{"compound": "unsupported (010) nanosheet comprising 6 cationic layers of orthorhombic Pca21-Hf₀.₅Zr₀.₅O₂", "system": "polar axis: c, cation order: alternating Hf/Zr planes, biaxial strain: -3%, adsorbates: none", "method": "r2SCAN+rVV10", "remark": "this method missed its lab check", "relative change in interlayer spacing from the bulk value for cation layers 1 and 2 (layer 1 at the surface, mean of the two faces) [%]": 10.1, "relative change in interlayer spacing from the bulk value for cation layers 2 and 3 (layer 1 at the surface, mean of the two faces) [%]": -0.2, "relative change in interlayer spacing from the bulk value for cation layers 3 and 4 (layer 1 at the surface, mean of the two faces) [%]": 0.2}